DFT results

## NaFe2BiO6 (space group R3)
HSE12s results
magnetic moment: 0.80 μB per atom

## Sr-Mg-Zn-Ga compound SrMgZnGa<sub>2</sub> (space group I-4m2, no. 119)
r2SCAN meta-GGA results
atomic volume: 21.9 Å3/atom

## InGaScAsS<sub>3</sub> (space group Cm, no. 8)
r2SCAN meta-GGA results
ω<sub>max</sub>(Γ) of the simulation cell: 409.4 cm-1
excess enthalpy over a mechanical mixture of Cm Ga<sub>2</sub>ScAsS<sub>3</sub> and Cm In<sub>2</sub>ScAsS<sub>3</sub>: 17.69 meV per atom

## ordered Nb<sub>0.5</sub>Ta<sub>0.5</sub>W<sub>2</sub> (space group Cmmm, no. 65)
r2SCAN meta-GGA results
density: 16.93 g/cc
mean nearest-neighbour distance: 2.755 angstrom
cell parameter a: 4.525 angstrom
length of lattice vector b: 9.666 angstrom
unit-cell parameter c: 4.525 angstrom
average Nb-site bond length (8 nearest neighbors): 2.799 angstrom

## magnesium silver gallium telluride (Mg<sub>2</sub>AgGaTe<sub>4</sub>) (space group I-42m, no. 121)
DFT (PBEsol) results
atomic volume: 31.6 Å3/atom

## Ta-V compound TaV<sub>5</sub> (space group Cmmm, no. 65)
HSE06 hybrid DFT results
electronic DOS in a window of about ±0.2 eV centered on the Fermi energy: 1.179 states/eV per atom

## Ga<sub>5</sub>N<sub>2</sub>As<sub>3</sub> (space group I-4m2, no. 119)
PBEsol0 results
theoretical band gap E<sub>g</sub>: 1.40 eV

## CsH2I (space group Pmmn), +2.4% biaxial strain in the (001) plane
r2SCAN meta-GGA results
cell parameter a: 5.632 angstrom
length of lattice vector b: 5.829 angstrom
unit-cell parameter c: 7.956 angstrom
density: 3.329 g/cc
mean nearest-neighbour distance: 1.980 angstrom
shortest center-to-vertex distance in the Cs coordination polyhedron: 3.305 angstrom

## Zr-Mo-Ir compound Zr<sub>3</sub>MoIr<sub>2</sub> (space group Cmmm, no. 65)
DFT-LDA results
remark: doubtful: it includes the strain energy of another functional's geometry
heat of formation: -0.61 eV/atom

## Ba<sub>2</sub>ZnO<sub>2</sub>Br<sub>2</sub> (space group C2/m, no. 12)
DFT (PBEsol) results
bulk modulus B: 38 GPa

## ordered GaP<sub>0.75</sub>Sb<sub>0.25</sub> (space group Amm2, no. 38)
TASK results
theoretical E<sub>g</sub> (direct): 0.970 eV

## Ag-Co-Sn compound Ag<sub>2</sub>CoSn (space group P6<sub>3</sub>/mmc, no. 194), same cell size and shape as Mg<sub>2</sub>CoSn
DFT (PBEsol) results
remark: without LO-TO splitting
maximum zone-center phonon frequency (no LO-TO splitting): 220 cm-1

## VNb5N3 (space group Cm)
DFT-LDA results
remark: doubtful: it includes the strain energy of another functional's geometry
heat of formation: -1.19 eV/atom

## Ta-Rh compound TaRh<sub>3</sub> (space group P6<sub>3</sub>/mmc, no. 194)
LAK results
heat of formation: -0.57 eV/atom

## Ga6N4PAs (space group P3m1)
r2SCAN+D4 results
theoretical band gap E<sub>g</sub>: 0.00 eV

## In<sub>2</sub>PBi (space group I-42d, no. 122)
WC results
atomic volume: 31.5 Å3/atom

## Hf-Rh-Cd compound Hf<sub>4</sub>RhCd (space group P4/mmm, no. 123)
HSE06 hybrid DFT results
theoretical band gap E<sub>g</sub>: 0.00 eV

## potassium selenide (KSe<sub>8</sub>) (space group I-4m2, no. 119)
rev-vdW-DF2 results
remark: doubtful: it relaxed to a cell whose proportions differ from the given one's by over 8%
electronic DOS in a window of about ±0.2 eV centered on the Fermi energy: 0.392 states/eV per atom

## Ni-Cu-Ag compound NiCuAg<sub>3</sub> (space group Cm, no. 8), pressure: 8 GPa
DFT (PBEsol) results
atomic volume: 13.6 Å3/atom

## ZnZrF6 (space group R-3), -0.8% uniaxial strain along [0001]
DFT (PBEsol) results
remark: without LO-TO splitting
maximum zone-center phonon frequency (no LO-TO splitting): 654 cm-1

## Ga4TeSeS2 (space group Cm), -1% biaxial strain in the (100) plane
HSE06+D3(BJ) results
remark: without LO-TO splitting
maximum zone-center phonon frequency (no LO-TO splitting): 359 cm-1

## Cu2GeS3 (space group P31m)
DFT (PBEsol) results
electronic DOS in a window of about ±0.4 eV centered on the Fermi energy: 0.417 states/eV per atom
energy relative to the Cmc21 phase: 83.21 meV per atom

## wurtzite Si<sub>0.5</sub>Ge<sub>0.5</sub>
HSE06 hybrid DFT results
min. optical phonon freq. at Γ (imag. as negative): 77.05 cm-1

## Ag-Pt-Zn compound Ag<sub>3</sub>Pt<sub>4</sub>Zn (space group I4/mmm, no. 139)
r2SCAN meta-GGA results
heat of formation: -0.13 eV/atom